According to r²SCAN+rVV10, the reaction Ru(EtCp)2 → C14H17Ru* + H* (by C-H scission; Ru(EtCp)2 = bis(ethylcyclopentadienyl)ruthenium) at a full inhibitor layer of imidazole (bound by imidazole → C3H3N2* + ½ H2; 4.4 per nm²) on clean Ru(0001) surface (supercell area of 1.57 nm²) (remark: the inhibitors move aside, over an unknown barrier) has an interatomic distance between the reacting carbon and hydrogen atoms at the transition state of 1.50 Å, an interatomic distance between the reacting hydrogen and ruthenium atoms at the transition state of 1.66 Å and an interatomic distance between the reacting carbon and ruthenium atoms at the transition state of 2.42 Å.

At the transition-state theory on rev-vdW-DF2//r²SCAN+rVV10 level, bis(2,4-dimethylpentadienyl)ruthenium adsorbed on a full inhibitor layer of butanethiol (bound by BuSH → C4H9S* + ½ H2; 6.1 per nm²), less one molecule per cell, on clean Cu(111) surface (supercell area 1.48 nm², p<sub>gas</sub> = 10 Pa) (remark: not checked against measurements; with estimated vibrations) shows a common logarithm of the fraction of sites occupied by the intact molecule at equilibrium at 250 °C, disregarding reactions of -10.8.

At the r²SCAN+rVV10 level, the reaction O-H* + Hf(OiPr)4 → O-Hf(OiPr)3* + iPrOH (Hf(OiPr)4 = tetraisopropoxohafnium) at a full inhibitor layer of aniline (bound by aniline + OH* → C6H6N* + H2O; 4.2 per nm²) on amorphous HfO2 with 6.7 OH per nm² (1.19 nm² cell) (remark: not checked against measurements; a surface atom is drawn up, over an unknown barrier; an unconfirmed saddle; one patch of a glass that a learned potential made) shows a TS energy relative to separated reactants of 0.70 eV and a ΔE<sub>TS</sub> = E<sub>TS</sub>(with inhibitor) − E<sub>TS</sub>(without inhibitor), best site on each surface of 3.38 eV.

According to transition-state theory on optB88-vdW//r²SCAN+rVV10, the reaction MoO2(acac)2 → MoO(acac)2* + O* (MoO2(acac)2 = bis(acetylacetonato)dioxomolybdenum) at a full inhibitor layer of butanethiol (bound by BuSH → C4H9S* + ½ H2; 6.1 per nm²), less one molecule per cell, on clean W(110) surface (supercell area 1.48 nm², p<sub>gas</sub> = 10 Pa) (remark: not checked against measurements; from a constrained structure, not a true saddle; the inhibitors move aside, over an unknown barrier; the reference layer relaxed to a lower form; the top may be a constrained point on the way into the layer; with estimated vibrations) has a common logarithm of the forward reaction rate coefficient (per second, from the adsorbed state) at 250 °C of -21.4.

According to transition-state theory on optB88-vdW//r²SCAN+rVV10, the reaction [C5H8N]* + Ru(tmm)(CO)3 → [C5H8N]Ru(tmm)(CO)2* + CO (Ru(tmm)(CO)3 = tricarbonyl(trimethylenemethane)ruthenium) at a full inhibitor layer of pentanenitrile (bound by BuCN → C5H8N* + ½ H2; 2.8 per nm²) on bare TiN(100) (1.78 nm² cell, gas at 10 Pa) (remark: not checked against measurements; with estimated vibrations) has a base-10 logarithm of the reverse rate coefficient in s⁻¹ at 250 °C of 10.1 and a log10 of the reactive sticking coefficient at 250 °C of -14.3.

At the transition-state theory on r²SCAN+rVV10 level, (cyclopentadienyl)tris(dimethylamido)hafnium adsorbed on a full inhibitor layer of (dimethylamino)dimethyl(octyl)silane (bound by SiMe2(nOct)(NMe2) + H* → SiC10H23* + C2H7N; 2.8 per nm²), less one molecule per cell, on amorphous SiO<sub>2</sub> film surface with an areal OH density of 4.1/nm² (supercell area of 1.45 nm²) (remark: not checked against measurements; a better pose may have been missed; one patch of a glass that a learned potential made; the reference layer relaxed to a lower form; the slab has a lower form; with estimated vibrations) shows an Arrhenius parameter E<sub>a</sub> of molecular desorption at 250 °C of 0.73 eV, a log10 of the frequency factor for molecular desorption in s⁻¹ at 250 °C of 19.1, a log10[k<sub>des</sub>,mol (s⁻¹)] at 150 °C of 10.4 and a log10[k<sub>des</sub>,mol (s⁻¹)] at 250 °C of 12.1.

According to transition-state theory on optB88-vdW//r²SCAN+rVV10, the reaction [C4H9S]* + Ru(EtCp)2 → EtCp* + [C4H9S]Ru(EtCp) (Ru(EtCp)2 = bis(ethylcyclopentadienyl)ruthenium) at a full inhibitor layer of butanethiol (bound by BuSH → C4H9S* + ½ H2; 5.0 per nm²) on (2×1)-O/Mo(110) with 1/2 ML of O at 3-fold sites (supercell area 1.82 nm², p<sub>gas</sub> = 10 Pa) (remark: not checked against measurements; no saddle was found; the products lie above the transition state; with estimated vibrations) has a log10 of the reactive sticking coefficient at 250 °C of -30.9.